{"formula": "Ni6GeP2", "sg": "P-62c, hexagonal", "xc": "LDA", "energy of formation [eV per atom]": -0.5}
{"formula": "hafnium nickel tin carbide Hf8Ni30Sn2C", "sg": "P4/mmm, tetragonal", "case": "no spin", "xc": "r²SCAN", "volume [Å³ per atom]": 13}
{"formula": "intermetallic Nb2MnAl3", "sg": "P63/mmc, hexagonal", "xc": "r²SCAN", "density [g/cm³]": 5.73, "energy above competing phases [meV/atom]": -29, "cohesive energy [eV/atom]": 4.88, "states at Fermi level [per eV per atom]": 0.51}
{"formula": "intermetallic V5Mn4Fe2(01-18) slab", "sg": "R-3m, rhombohedral", "xc": "r²SCAN", "surface energy [J/m²]": 2.5}
{"formula": "intermetallic Ru3PtAl4(001) slab", "sg": "Pmmm, orthorhombic", "xc": "r²SCAN", "surface energy [J/m²]": 2.3}
{"formula": "K7AsS2", "sg": "I4/mmm, tetragonal", "xc": "HSE06+D3", "calculated least direct gap [eV]": 1.27, "calculated band gap with spin-orbit coupling [eV]": 1.20, "density [g/cm³]": 2.22, "energy above competing phases [meV/atom]": 13}
{"formula": "barium lanthanum oxide BaLa2O4", "sg": "Cmcm, orthorhombic", "xc": "r²SCAN", "calculated least direct gap [eV]": 3.14}
{"formula": "Ta3Se7", "sg": "Pmmn", "xc": "r2SCAN+rVV10", "net moment [μB per atom]": 0.0}
{"formula": "copper palladium sulfide CuPd7S8", "sg": "P-4, tetragonal", "xc": "r²SCAN", "bulk modulus [GPa]": 118}
{"formula": "InZn2Li4SbS8", "sg": "P222, orthorhombic", "xc": "G0W0@r2SCAN", "calculated band gap by G0W0 [eV]": 3.38}
{"formula": "Be7Cu16PbGe7SiTe32", "sg": "P1, triclinic", "xc": "HSEsol", "calculated band gap [eV]": 0.8}
{"formula": "Cu3Ge2Nb2O12", "sg": "Pn-3, cubic", "xc": "r2SCAN+U, at 300 K with vibrations", "volume at 300 K with vibrations by r2SCAN+U [Å³ per atom]": 10.51}